Simulation summary

Formula	Space group	Method	Energy relative to the rock-salt phase [meV per atom]
BiTe	P6_3/mmc	RPA@r2SCAN	263.1